When an ultrathin sheet of Ge$_{2}$Bi$_{2}$Se$_{5}$ (space group P$\bar{3}$m1) (2L) is calculated with r2SCAN+rVV10, the electron affinity is 4.80 eV.

We ran PBEsol on the sodium tantalum niobium oxide Na$_{2}$TaNbO$_{6}$ (space group R3) (remark: doubtful) and found that its hole mass (harmonic mean over directions) is 4.553 m_e.

When defect stannite HgIn$_{2}$Te$_{4}$ is calculated with WC, the shear modulus (Hill average) is 15.40 GPa, the Young's modulus (Hill average) is 39.95 GPa, the elastic constant C11 is 45.05 GPa, the elastic constant C12 is 28.01 GPa, the elastic constant C13 is 25.46 GPa and the elastic constant C33 is 46.97 GPa. As measured, HgIn2Te4 (I-42m) has a C11 of 43.1 GPa (defect stannite, single crystal, 77 K or room temperature, ultrasonic pulse superposition), a C12 of 25.4 GPa (defect stannite, single crystal, 77 K, ultrasonic), a C13 of 21.8 GPa (defect stannite, single crystal, 77 K or room temperature, ultrasonic pulse superposition) and a C33 of 44.7 GPa (defect stannite, single crystal, 77 K or room temperature, ultrasonic pulse superposition).

We ran PBE on In$_{3}$As$_{2}$Sb (11$\bar{2}$0) (space group P3m1) (4.4 Å thin film) and found that its electron affinity is 3.40 eV.

When neutral Vac$_\text{N}$ (next to 2 Hf and 4 Zr) in hafnium zirconium nitride Hf$_{3}$Zr$_{2}$N$_{5}$ (space group C2/m) (supercell size: 30 atoms) is calculated with PBEsol, the mean outward shift of the defect site's first shell of neighbours is 0.046 Å and the largest shift of a host atom is 0.057 Å.

We ran PET-MAD-S 1.6 (machine-learned potential) on the (11-20) surface of HfSiC2 (space group R3m) (8.3 Å film) and found that its surface energy is 1.63 J/m2.

We ran HSE06@PBE on the (001) surface of reidite (zirconium silicate) (10.5 Å thin film) and found that its ionization energy is 8.69 eV.

We ran PBE on a sheet of Ta2Mo2O11 (space group R-3m) (1 layer) and found that its calculated smallest direct gap is 2.717 eV.